DFT results

With DFT-HSE06, we obtain for Ca on Ga's site next to Mg on Ga's site in wurtzite GaN [P63mc] (charge 0, spin 1, about C1 symmetry, nucleus: Ga with 4 N at 1.93 to 1.94 Å, 1.93 Å from the atom with the most spin) (remark: the isotropic part lacks core polarization) a smallest-magnitude principal value of the ⁶⁹Ga hyperfine tensor of -49.2 MHz, a ⁶⁹Ga A-tensor eigenvalue of intermediate magnitude of -50.7 MHz and a largest-magnitude principal value of the ⁶⁹Ga hyperfine tensor of -51.5 MHz.
Calculations on the Be$_{Ga}$–C$_{O}$ pair in monoclinic Ga$_{2}$O$_{3}$ (charge 0, spin 1/2, on the Ga site with 4 O at a mean 1.84 Å and the O site with 3 Ga at a mean 1.87 Å, about C1 symmetry, nucleus: Ga with 4 O at 1.83 to 1.87 Å, 4.75 Å from the atom with the most spin) with DFT-HSE06 (remark: this charge is never the stable one; the isotropic part lacks core polarization) yield a smallest-magnitude principal value of the ⁶⁹Ga hyperfine tensor of 20.1 MHz, a ⁶⁹Ga A-tensor eigenvalue of intermediate magnitude of 20.3 MHz and a largest-magnitude principal value of the ⁶⁹Ga hyperfine tensor of 24.2 MHz.
Calculations on the S$_{As}$–V$_{Ga}$ pair in GaAs (charge -1, spin 1/2, about Cs symmetry, nucleus: Ga with 4 As at 2.44 to 2.47 Å, 2.44 Å from the atom with the most spin, mean of 2 alike) with DFT-HSE06 (remark: the isotropic part lacks core polarization) yield a smallest-magnitude principal value of the ⁶⁹Ga hyperfine tensor of -31.2 MHz, a ⁶⁹Ga A-tensor eigenvalue of intermediate magnitude of -36.0 MHz and a largest-magnitude principal value of the ⁶⁹Ga hyperfine tensor of -38.0 MHz.